compound; symmetry; system; method; remark; result
diamond-cubic Ge; Fd-3m; Ga on Ge's site next to interstitial F, at the measured lattice, charge 0, atom: Ga with 1 F at 1.93 Å and 3 Ge at 2.39 to 2.40 Å, part of the defect; r²SCAN; -; QTAIM atomic charge of Ga in the ground state 0.63 e
beta-Ga2O3; -; (Be(Ga) + Sn(Ga)) complex, defect charge 0, Ga sites with CN = 4 (host Ga–O 1.84–1.87 Å) and CN = 6 (host Ga–O 1.94–2.08 Å); r²SCAN; -; "⟨q_Bader⟩ over 2 Ga atoms at 3.3 Å from the defect centre 1.91 e; net atomic charge from Bader analysis for one Ga atom 3.6 Å from the center of the defect 2.00 e; net atomic charge from Bader analysis for one O atom 3.7 Å from the center of the defect -1.30 e"
GaP; -; (Te(P) + Vac(P)) complex, charge 0, atom: Ga with 2 P at 2.40 Å, 1 Ga at 2.61 Å and 1 Te at 2.99 Å, 1.9 Å from the defect; r²SCAN; -; "QTAIM atomic charge of Ga in the ground state 0.50 e; Bader charge difference Δq of Ga (defective minus pristine crystal) -0.30 e"
gallium interstitial in amorphous W4N; -; atom relaxed after insertion at the largest voids, unweighted mean over sites; r²SCAN; a learned potential made the glass; "Q_B(Ga) at the TS of the lowest-E_a hop -0.09 e; Bader volume of Ga at the transition state of the easiest hop 13.5 Å^3; magnetic moment of Ga at the saddle point of the jump with the lowest migration barrier 0 Bohr magnetons; shortest interatomic distance to Ga at the saddle point of the minimum-barrier jump 2.29 angstrom"
wurtzite GaN; P63mc; interstitial Ir, charge -1; r²SCAN; -; "net atomic charge from Bader analysis for one Ga atom 3.0 Å from the center of the defect 1.61 e; ⟨q_Bader⟩ over 2 N atoms at 3.3 Å from the defect centre -1.60 e; net atomic charge from Bader analysis for one N atom 3.4 Å from the center of the defect -1.61 e; ⟨q_Bader⟩ over 2 N atoms at 3.5 Å from the defect centre -1.61 e; ⟨q_Bader⟩ over 2 Ga atoms at 3.6 Å from the defect centre 1.60 e"
AlRu; Pm-3m, no. 221; Ga diffusing by the vacancy mechanism, on the Ru sublattice, in a pair with one Ru vacancy; r²SCAN; -; "Q_Bader(Ga), lowest-energy state -0.50 e; m_Ga, lowest-energy state 0 Bohr magnetons; relaxation volume in the lowest-energy state 1.7 Å^3; d_min(Ga-Al) in the lowest-energy configuration 2.67 angstrom; d_min(Ga-Ru) in the lowest-energy configuration 2.77 angstrom"
Ni2Si; Pnma, no. 62; Ga(Ni) defect, lowest-energy inequivalent site; r²SCAN; -; "net Bader charge of gallium 0.45 e; Ga site moment, m(Ga) 0 Bohr magnetons; relaxation volume 5.3 Å^3; shortest Ga-Ni interatomic distance 2.42 angstrom; shortest Ga-Si interatomic distance 2.51 angstrom"
MoN; Pnma, no. 62; Ga(i) diffusion, axes b < c < a; r²SCAN; -; "Bader atomic charge of gallium in the transition-state configuration 0.69 e; transition-state gallium magnetic moment 0 Bohr magnetons; V_rel (saddle point) 21.4 Å^3; shortest Ga-N interatomic distance at the saddle point 1.78 angstrom; shortest Ga-Mo interatomic distance at the saddle point 2.26 angstrom"
TaTiN2; I41/amd, no. 141; Ga(Ta) defect, ordered phase of the alloy; r²SCAN; -; "net Bader charge of gallium 1.74 e; Ga site moment, m(Ga) 0 Bohr magnetons; relaxation volume -1.2 Å^3; shortest Ga-N interatomic distance 2.04 angstrom"
hydroxylated (-111) surface of monoclinic HfO2 with 2.3 terminal and 2.3 bridging OH groups per nm²; -; "Ga atom (in C4H10Ga; bonded to 2 C, and to 2 O of the surface) of the adsorbed product of the step O-H* + GaEt3 → O-GaEt2* + C2H6, θ = 0.76 nm⁻²"; r2SCAN on r2SCAN+rVV10 geometries; the product may have lower forms; "Q_Bader of Ga (ground state) 1.48 e; final-state Bader charge of Ga, including the core-hole charge 1.79 e; Bader electrons gained by the adsorbate upon core-hole creation (overestimates the charge transfer) 0.25"